{"compound": "GaSc5N6", "space_group": "P4/mmm, #123", "method": "PBEsol", "lowest optical-branch frequency at the BZ center (negative for an imaginary mode) [cm^-1]": -48.85}
{"compound": "TaLiN2", "space_group": "R-3m, #166", "method": "PBE", "lowest optical-branch frequency at the BZ center (negative for an imaginary mode) [cm^-1]": -192.2, "one-third of the trace of the high-frequency dielectric tensor": 8.535, "long-wavelength refractive index n∞ averaged over polarisation directions": 2.921}
{"compound": "NiCoFePd", "space_group": "Pmm2, #25", "method": "MACE-MPA-0 (machine-learned potential)", "lowest optical-branch frequency at the BZ center (negative for an imaginary mode) [cm^-1]": 115.9}
{"compound": "CuNi3", "space_group": "Pm-3m", "system": "at 8 GPa", "method": "PBE", "lowest optical-branch frequency at the BZ center (negative for an imaginary mode) [cm^-1]": 234.9}
{"compound": "PbNbAsO6", "space_group": "P312", "method": "r²SCAN", "lowest optical-branch frequency at the BZ center (negative for an imaginary mode) [cm^-1]": -43.27}
{"compound": "SrPbZr2O6", "space_group": "I-42m", "method": "SevenNet-l3i5 (machine-learned potential)", "lowest optical-branch frequency at the BZ center (negative for an imaginary mode) [cm^-1]": -96.78}
{"compound": "InHg", "space_group": "R-3m, #166", "system": "+2.4% biaxial strain in the (0001) plane", "method": "PET-OMAD-S (machine-learned potential)", "lowest optical-branch frequency at the BZ center (negative for an imaginary mode) [cm^-1]": 72.37}
{"compound": "LaB6", "space_group": "Pm-3m", "method": "PBEsol", "lowest optical-branch frequency at the BZ center (negative for an imaginary mode) [cm^-1]": 185.4}
{"compound": "Al2GaInP4", "space_group": "P3m1, #156", "method": "r²SCAN", "lowest optical-branch frequency at the BZ center (negative for an imaginary mode) [cm^-1]": 57.54}
{"compound": "AgNCO", "space_group": "R3m", "method": "PBEsol", "lowest optical-branch frequency at the BZ center (negative for an imaginary mode) [cm^-1]": 52.83, "one-third of the trace of the high-frequency dielectric tensor": 3.514, "long-wavelength refractive index n∞ averaged over polarisation directions": 1.875}
{"compound": "WMg4SiO8", "space_group": "P3m1, #156", "method": "PET-OMat-S (machine-learned potential)", "lowest optical-branch frequency at the BZ center (negative for an imaginary mode) [cm^-1]": 52.87}
{"compound": "TiSnSrBaO6", "space_group": "Pmm2, #25", "method": "PBEsol", "lowest optical-branch frequency at the BZ center (negative for an imaginary mode) [cm^-1]": 74.59}
{"compound": "InBNP", "space_group": "P-6m2, #187", "method": "LDA", "lowest optical-branch frequency at the BZ center (negative for an imaginary mode) [cm^-1]": -412.9}
{"compound": "PbSnO2", "space_group": "P4mm, #99", "method": "r²SCAN+rVV10", "lowest optical-branch frequency at the BZ center (negative for an imaginary mode) [cm^-1]": 101.8}
{"compound": "Mg2ZnO3", "space_group": "P-3m1", "system": "+1% uniaxial strain along [0001]", "method": "PET-OMAD-S (machine-learned potential)", "lowest optical-branch frequency at the BZ center (negative for an imaginary mode) [cm^-1]": 142.0}
{"compound": "Ru3PdGeSi3", "space_group": "Pm, #6", "method": "SevenNet-l3i5 (machine-learned potential)", "lowest optical-branch frequency at the BZ center (negative for an imaginary mode) [cm^-1]": 82.23}
{"compound": "Ge3C", "space_group": "P3m1, #156", "method": "PBE", "lowest optical-branch frequency at the BZ center (negative for an imaginary mode) [cm^-1]": 51.61}
{"compound": "ordered Mg0.5Cd0.5Te", "space_group": "P-4m2, #115", "system": "-0.8% uniaxial strain along [001]", "method": "PBE", "lowest optical-branch frequency at the BZ center (negative for an imaginary mode) [cm^-1]": 43.88}
{"compound": "ordered Si0.5Ge2.5P4", "space_group": "Pm, #6", "method": "PET-OMat-S (machine-learned potential)", "lowest optical-branch frequency at the BZ center (negative for an imaginary mode) [cm^-1]": -137.1}
{"compound": "β-indium(II) selenide", "system": "-4.5% biaxial strain in the (0001) plane, other dimensions held", "method": "LDA", "lowest optical-branch frequency at the BZ center (negative for an imaginary mode) [cm^-1]": 22.42}
{"compound": "Cr2RbKO3", "space_group": "R-3m, #166", "method": "CHGNet 0.3.0 (machine-learned potential)", "lowest optical-branch frequency at the BZ center (negative for an imaginary mode) [cm^-1]": -792.1}
{"compound": "platinum disulphide (PtS2)", "space_group": "P-3m1, #164", "system": "+2% biaxial strain in the (0001) plane, other dimensions held", "method": "PBE+D3(BJ)", "lowest optical-branch frequency at the BZ center (negative for an imaginary mode) [cm^-1]": 284.0}
{"compound": "PbBrI", "space_group": "P3m1", "system": "+0.8% biaxial strain in the (0001) plane", "method": "rev-vdW-DF2", "lowest optical-branch frequency at the BZ center (negative for an imaginary mode) [cm^-1]": 60.39}
{"compound": "SnPb", "space_group": "P6_3/mmc, #194", "method": "PBE", "lowest optical-branch frequency at the BZ center (negative for an imaginary mode) [cm^-1]": 48.86}